Calculated properties

When the (100) face of orthorhombic LuRhO₃ [Pnma] is calculated with DFT-r2SCAN, the surface energy γ is 1.87 J/m^2.
When the (0001) surface of Ca2CuAl2Si3 [P3m1] is calculated with DFT-PBEsol, the surface energy γ is 1.02 J/m^2.
When the (101) face of orthorhombic SrZnSe₂ [Pnma] is calculated with DFT-r2SCAN, the surface energy γ is 0.41 J/m^2.
We ran DFT-r2SCAN on the (011) face of monoclinic Fe₃CoB₈ [Pm] and found that its surface energy γ is 2.25 J/m^2.
When the (410) surface of TiO2 [Pbca] is calculated with DFT-r2SCAN, the surface energy γ is 1.18 J/m^2. Experimentally, TiO2 (rutile, P42/mnm) has a mean surface energy of 2.2 J/m² (anhydrous surface).
We ran r²SCAN+rVV10 on the (010) face of orthorhombic Mo₂SiS₆ [Cmm2] and found that its surface energy γ is 0.10 J/m^2.
We ran DFT-r2SCAN on the (010) face of orthorhombic CoRuAu₄Al₃ [Cmcm] (no spin) and found that its surface energy γ is 0.96 J/m^2.
We ran DFT-r2SCAN on the (010) face of orthorhombic Ru₄ZnGeSi₃ [Cmcm] and found that its surface energy γ is 0.66 J/m^2.
When the (111̄) face of monoclinic MnSn₂O₅ [Cc] is calculated with DFT-r2SCAN (remark: may be polar), the surface energy γ is 1.32 J/m^2.
When the (310) face of cubic YCu₃Al₄O₁₂ [Im3̄] is calculated with DFT-r2SCAN (remark: may be polar), the surface energy γ is 1.99 J/m^2.
When the (010) face of orthorhombic IrAsSe [Pca2₁] is calculated with r²SCAN+rVV10, the surface energy γ is 1.25 J/m^2.
When the (001) face of orthorhombic YAcSe₃ [Cmcm] is calculated with r²SCAN+rVV10, the surface energy γ is 0.86 J/m^2.
When the (101) face of monoclinic NaMnZnIn₁₄As₁₆ [C2] is calculated with DFT-r2SCAN, the surface energy γ is 0.52 J/m^2.
We ran DFT-r2SCAN on the (311) surface of Ti3Ru5B2 [P4/mbm] and found that its surface energy γ is 2.77 J/m^2.
We ran DFT-r2SCAN on the (001) surface of TaAu2 [Cmcm] and found that its surface energy γ is 1.16 J/m^2.
When the (0001) face of trigonal Hf₂CI₂ [P3̄m1] is calculated with r²SCAN+rVV10, the surface energy γ is 0.18 J/m^2.
When the (011) face of orthorhombic WSi₂ [Fddd] is calculated with DFT-r2SCAN, the surface energy γ is 1.95 J/m^2.
We ran DFT-r2SCAN on the (010) face of monoclinic TlCdB₅O₁₀ [P2₁/c] and found that its surface energy γ is 0.80 J/m^2.
When the (105) face of tetragonal GdBe₂Ge₂ [I4/mmm] is calculated with DFT-r2SCAN, the surface energy γ is 0.85 J/m^2.
We ran DFT-r2SCAN on the (001) face of orthorhombic ordered Hf₂In₀.₅Ga₀.₅N [Pmmn] and found that its surface energy γ is 1.56 J/m^2.
We ran DFT-r2SCAN on the (100) face of CaFe2O4-type SrIn₂O₄ and found that its surface energy γ is 1.21 J/m^2.
When the (111) face of pyrochlore Er₂Pt₂O₇ is calculated with DFT-r2SCAN (remark: may be polar), the surface energy γ is 1.78 J/m^2.
We ran DFT-r2SCAN on the (102) face of orthorhombic Tl₂TiO₃ [Pnma] and found that its surface energy γ is 0.28 J/m^2.
When the (101) face of tetragonal KPtGa₆ [P4/mmm] is calculated with r²SCAN+rVV10, the surface energy γ is 0.90 J/m^2.
When the (001) surface of PtRuP8F24 [Cmm2] is calculated with r²SCAN+rVV10, the surface energy γ is 0.11 J/m^2.
We ran DFT-r2SCAN on the (101) face of tetragonal K₂CeHgF₈ [P4/n] (remark: perhaps lowered by a distortion) and found that its surface energy γ is 0.35 J/m^2.
We ran DFT-r2SCAN on the (107) face of tetragonal Ni₂Pt₃ [I4/mmm] and found that its surface energy γ is 1.98 J/m^2.
When the (131) face of orthorhombic Ca₈Ga₁₂O₂₅(O₂) [Cmm2] is calculated with DFT-r2SCAN, the surface energy γ is 1.12 J/m^2.
We ran DFT-r2SCAN on the (101̄0) face of hexagonal Nd₃BeAlS₇ [P6₃] and found that its surface energy γ is 0.57 J/m^2.
We ran DFT-r2SCAN on the (201) face of monoclinic La₂BC [C2/m] and found that its surface energy γ is 0.68 J/m^2.
We ran DFT-r2SCAN on the (112̄3) face of rhombohedral Ti₂Mo₂Tc₂Al [R3̄m] and found that its surface energy γ is 2.62 J/m^2.
We ran DFT-r2SCAN on the (011̄1) face of trigonal NbWC [P3m1] and found that its surface energy γ is 2.30 J/m^2.